## tantalum (Im-3m), dissolved Ca
PBEsol on r2SCAN geometries results
remark: the same calculation in r2SCAN missed its lab check on differences between solutes; may not be converged with the cell's size; this route is in doubt
activation energy for vacancy-mediated diffusion at equilibrium, referenced to the most stable site: 3.19 eV

## rhodium (Fm-3m), dissolved K
optB86b-vdW on r2SCAN geometries results
remark: the same calculation in r2SCAN missed its lab check on differences between solutes
activation energy for vacancy-mediated diffusion at equilibrium, referenced to the most stable site: 3.10 eV

## silver (Fm-3m), dissolved Al
PBEsol on r2SCAN geometries results
remark: the same calculation in r2SCAN missed its lab check on differences between solutes
activation energy for vacancy-mediated diffusion at equilibrium, referenced to the most stable site: 1.62 eV

## tungsten (Pm-3n), dissolved Ir
RPBE on r2SCAN geometries results
remark: the same calculation in r2SCAN missed its lab check on differences between solutes
activation energy for vacancy-mediated diffusion at equilibrium, referenced to the most stable site: 6.49 eV